{"compound": "zinc-blende gallium nitride(110) surface", "system": "20.7 Å thick film", "method": "HSE06@PBE", "CBM depth below vacuum [eV]": 3.81, "experiment": "GaN (P63mc): electron affinity = 4.1 eV"}
{"compound": "Y2TaNbO8", "space_group": "P2", "method": "DFT-PBE", "electron band mass [m0]": 2.89}
{"compound": "Cd3Hg3S3Te2Se", "space_group": "P31m", "method": "BLYP+D3(BJ)", "theoretical widest gap in the density of states around E_F [eV]": 0.222, "theoretical energy of the lowest unoccupied state relative to the highest occupied state [eV]": 0.000}
{"compound": "HfZr2Se6", "space_group": "P-31m", "system": "sheet, 2-layer slab", "method": "PBE+D3(BJ)", "theoretical E_g^dir [eV]": 1.125}
{"compound": "Al2CTe", "space_group": "R3m", "system": "neutral H interstitial, 28-atom cell, from the pure elements", "method": "DFT (r2SCAN)", "remark": "doubtful: it includes the strain energy of another functional's geometry", "E_f [eV]": 0.15}
{"compound": "BaSrF2I2", "space_group": "P21/m", "system": "(010) surface, 9.1 Å film", "method": "HSE06@PBE", "CBM depth below vacuum [eV]": 1.47}
{"compound": "Cd5S3SeTe", "space_group": "R3m", "method": "PET-OMat-S (machine-learned potential)", "bulk modulus B_0 [GPa]": 46}
{"compound": "CoNiAs2(11-20) surface", "space_group": "P-3m1", "system": "3.6 Å thick film", "method": "vdW-DF-C09", "DOS near E_F (about ±0.2 eV) [states/eV per atom]": 0.548}
{"compound": "elpasolite (dipotassium sodium hexafluoroaluminate)", "system": "Pb_Na defect, 1-in-4 replacement", "method": "DFT-PBE", "M_tot per cell [μB]": 1, "highest spin magnetic moment among all atomic sites [μB]": 0.106}
{"compound": "GaAlN2", "space_group": "P4/mmm", "method": "BLYP", "theoretical E_g [eV]": 1.04}
{"compound": "LiHg3", "space_group": "P6_3/mmc", "system": "Ag_Li defect, 1-in-6 replacement", "method": "DFT (LDA)", "substitutional energy [eV]": 1.28}
{"compound": "3R-MoSSe", "system": "sheet, 1L", "method": "DFT (r2SCAN)", "electron band mass [m0]": 0.54}
{"compound": "MgPbO2", "space_group": "P4mm", "method": "r²SCAN+rVV10", "electron band mass [m0]": 0.42}
{"compound": "Ga3Al2PSb3As", "space_group": "Cm", "method": "PBE+D3", "remark": "doubtful: it includes the strain energy of another functional's geometry", "ΔE_mix vs. Cm Ga3Al2PAs4 and Cm Ga3Al2PSb4 [meV/atom]": 1.903}
{"compound": "ZrSnSe4", "space_group": "P2/m", "method": "DFT-PBEsol", "DOS near E_F (about ±0.2 eV) [states/eV per atom]": 0.246}
{"compound": "Cu", "space_group": "Fm-3m", "system": "Au substituting for Cu, 1 in 27", "method": "DFT-PBE", "substitutional energy [eV]": -0.05}